atomic H adsorbed on Si-terminated Mo3Si(110) precovered with 14.8 F per nm², 1.35 nm² cell by optB88-vdW//rev-vdW-DF2 (remark: the same calculation in rev-vdW-DF2 missed its lab check on clean surfaces; the surface itself rearranges; the layer rearranges into a lower form than its reference; may include a further rebuilding of the surface) -> formation energy (against H2(g)) -0.19 eV, change in adsorption energy from the clean surface (positive if weaker) -0.16 eV
one adsorbed nickel atom at a step with a triangular microfacet (B type) on the (111) surface of aluminum by r2SCAN+rVV10 (remark: the adatom is metastable, as it's lower once it enters or rearranges the surface) -> energy at the step's foot relative to the terrace -1.110 eV
hydroxylated monoclinic ZrO2(-111) surface (4.5 bridging OH/nm²), surface Zr atom (bonded to 6 O, and to C of the adsorbate; 1.2 Å below the adsorbate-free surface's top heavy atom) beside the adsorbed product of the step O-Zr(NMe2)3* → O-Zr(NMe2)(NMeCH2)* + HNMe2 (earlier: Zr(NMe2)4 binds at O-H and loses NMe2 as HNMe2), θ = 0.75 nm⁻² by PBEsol ΔSCF on r2SCAN+rVV10 geometries (remark: its lab check passed, but had no case like this; its calibration, in a metal, may not carry over; the product may have lower forms; less sure for a transition metal in a compound) -> core-level Zr 3d5/2 binding energy (from the vacuum level of the adsorbate-free surface, calibrated to one measured line) 185.76 eV
am-Ga2O3, O atom (bonded to 3 Ga at 1.86 to 1.93 Å) (the 2nd highest in coupling of 3 such), undefected host, quenched structure no. 5 by r2SCAN with semicore states (remark: such values missed their lab check; a learned potential made the glass) -> quadrupole coupling C_Q of ¹⁷O 5.45 MHz
Sb_6 cluster on the clean RuO2(110) surface, unreacted adsorbed state by PBEsol (remark: the same calculation in r2SCAN+rVV10 missed its lab check; a larger cell may hold a lower, longer shape; the slab's magnetism may be an artefact) -> energy of the heaped or upright form less the flat-lying form 0.83 eV
layered hexagonal (held flat) GaN with Sr on 4.17% of the cation sites and Ti on 4.17% of the cation sites, stress-free, one quasi-random Ga44Sr2Ti2N48 cell by r2SCAN+rVV10 -> mean Bader charge of Ga 1.69 e, mean Bader charge of Sr 1.40 e, mean Bader charge of Ti 2.07 e, mean Bader charge of N -1.70 e
HfC (hafnium carbide) [#225], Ni diffusion by exchange with a vacancy, substitutional on the Hf site, paired with a Hf vacancy, chemical potentials limited by the elemental phases or spontaneous vacancy formation, competing compounds neglected by optB86b-vdW on r2SCAN geometries (remark: the same calculation in r2SCAN missed its lab check; a lower path may be missing; diffusion in real samples may be far faster) -> activation energy of diffusion with equilibrium vacancies (Hf-rich) 10.75 eV, activation energy of diffusion with equilibrium vacancies (C-rich) 9.33 eV
Cu(P(CH3)3)(acac) adsorbed on Al-terminated θ-CuAl2(001) precovered with 21.9 Cu per nm², 1.83 nm² cell, acac: acetylacetonate by r2SCAN+rVV10//rev-vdW-DF2 (remark: the same calculation in rev-vdW-DF2 missed its lab check on clean surfaces; the surface itself rearranges; a bond is so stretched that an adsorbate may be little more than its pieces; the layer rearranges into a lower form than its reference; an adsorbed state may be short-lived; it may split as it lands; the layer is metastable; the clean surface was searched harder than the layer) -> change in adsorption energy from the clean surface (positive if weaker) 0.37 eV
wurtzite GaN with Sr on 4.17% of the cation sites and Ge on 4.17% of the cation sites, stress-free, one quasi-random Ga44Sr2Ge2N48 cell, single domain by r2SCAN+rVV10 (remark: not checked against measurements) -> elastic constant C11 333 GPa, elastic constant C12 131 GPa, elastic constant C13 101 GPa, elastic constant C33 367 GPa, elastic constant C44 88 GPa
RuCl4 + HCOOH → Ru(HCOO)Cl3 + HCl (gas-phase protonolysis) by PW6B95-D3(BJ)//ωB97X-D3(BJ) (remark: the same calculation in ωB97M-V missed its lab check on activation energies; a ground state's spin is unsure) -> activation enthalpy at 298 K (from separated reactants, triplet path) 23.8 kJ/mol
W(110), with half a layer of O in threefold hollows (2×1), after adsorbing 10.6 F per nm², 1.13 nm² cell by r2SCAN+rVV10 (remark: a rebuilt layer, which a real surface needn't reach; from a provisional projection) -> mean F-W ICOHP (added F bonded to 1 W) -6.81 eV, mean F-W bond order ICOBI (added F bonded to 1 W) 0.81
InGaZnO4 (amorphous, low density, 5.53 g/cm³), In atom (bonded to 5 O; 3.93 Å from the defect) at an O vacancy with one H 3.2 Å away (charge -1; as H on metal; the missing O was bonded to 3 In and 1 Ga; the metals nearest to the vacant site are Zn at 1.4 Å, In at 1.8 Å, In at 2.3 Å, Ga at 3.0 Å and Ga at 3.5 Å) by LAK on r2SCAN geometries (remark: such values missed their lab check, which had only other elements; a learned potential made the glass; metals trap two of the electrons, and in HSE06 such forms are almost never as stable as charge +1; includes a lasting rearrangement of the glass) -> quadrupole coupling C_Q of ¹¹⁵In 139 MHz
CdTe (F-43m) with P on 1.56% of the Te sites (2.3×10²⁰ cm⁻³), periodic array of neutral dopants, at the undoped r2SCAN+rVV10 lattice, no spin-orbit coupling by TASK on r2SCAN geometries (remark: the same calculation in HSE06 missed its lab check) -> computed change in the band gap on doping (between the host-like band edges) -0.024 eV
additional N atom in a-Ru70Ta30, in one cell, at the highest saddle of the easiest endless path, with nearby atoms Ru 1.99, Ru 2.07, Ru 2.07, Ta 2.09, Ta 2.09, Ta 2.66 Å away by r²SCAN (remark: a learned potential made the glass; no mode is imaginary here, as the unstable one also moves the host) -> vibrational frequency of N in the fixed host (lowest of three modes) 269 cm⁻¹, vibrational frequency of N in the fixed host (middle of three modes) 522 cm⁻¹, vibrational frequency of N in the fixed host (highest of three modes) 581 cm⁻¹
O vacancy defect near the interface of an amorphous SiO2 film with a β-Ga2O3(010) substrate, 0.8 Å into the β-Ga2O3 from interface 1, at a site bonded to 2 Ga + 1 Si by HISS (remark: one site in one model; a metastable level in HSE06; includes a wider rearrangement of the stack; the same calculation in HSE06 missed its lab check) -> transition level above valence band of β-Ga2O3 (+2/+1) 3.93 eV
O vacancy holding one H in amorphous Sn-Zn oxide (Sn:Zn = 2:1) by HSE06 (remark: a learned potential made the glass; not checked against measurements; leaves out levels buried in the valence band; some of its traps are shallow in r2SCAN, and may ionise in a larger cell) -> standard deviation over sites of the filled Kohn-Sham defect level (charge -1) 0.54 eV